When CuReO4 (phase not stated) is measured, the density is 5.7 g/cm³. Calculations on CuReO4 (P3121) with r2SCAN yield a volumetric mass density of 5.19 g/cc, a formation energy with respect to competing phases of 23 meV atom⁻¹ and a cohesive energy per atom of 5.21 eV atom⁻¹.

With r2SCAN, we obtain for Ge7As5 (C2/m) a bulk modulus B of 19 GPa.

Experimentally, Hg3S2Cl2 (I213) has an optical gap of 3.2 eV and a band gap of 2.56 eV (indirect). With HSE06, we obtain for alpha-Hg3S2Cl2 a theoretical lowest direct bandgap of 3.16 eV and a theoretical E_g (with SOC) of 3.12 eV.

Calculations on LuHf2Ta4N8 (P2/m) with PBEsol yield a volume per atom of 12 A^3/atom.

Calculations on the (110) facet of SrAg2O4 (P42/mmc) with r2SCAN yield a specific surface energy of 0.9 J m-2.

Calculations on AcNi2As2 (I4/mmm) with r2SCAN yield a ΔE_f of -0.8 eV atom⁻¹.

With r2SCAN, we obtain for the (001) facet of Li2MgPd2 (I4/mmm) a specific surface energy of 0.3 J m-2.

With r2SCAN, we obtain for the (10-1) facet of WMo2Al8 (C2/m) a specific surface energy of 2.1 J m-2.

Calculations on CsAsO3 (Pbcm) with r2SCAN+rVV10 yield a volume per atom of 18 A^3/atom.

Calculations on a neutral vacancy on the Te sublattice in NaBa4AgAs2Te2 (Pmmn) (Te-rich) with r2SCAN+rVV10 yield an E_f of 4.4 eV.

With r2SCAN+rVV10, we obtain for NaLiAc2O2Te2 (P4/nmm) a volume per atom of 24 A^3/atom.

Calculations on KCu3Se2 (P-3m1) with r2SCAN yield a volume per atom of 25 A^3/atom.

Calculations on a neutral In vacancy in Na3In2P3 (Cmc21) with r2SCAN+rVV10 yield a change in net magnetic moment per vacancy of 1 μB.

With r2SCAN, we obtain for PaAl3 (Pm-3m) a volumetric mass density of 6.57 g/cc, a formation energy with respect to competing phases of 30 meV atom⁻¹, a cohesive energy per atom of 4.54 eV atom⁻¹ and a N(E_F) of 1.18 per eV per atom.

With r2SCAN, against HSE06's band edges, we obtain for a K interstitial defect in orthorhombic perovskite ScAlO3 a donor ionization energy ΔE_D from the conduction band edge of 2.66 eV and an ionization energy of the deepest defect level, measured from the nearer band edge of 2.66 eV.

Calculations on Th2Pd2Sn (P4/mbm) with LDA yield a net magnetic moment μ of 0.0 μB/atom.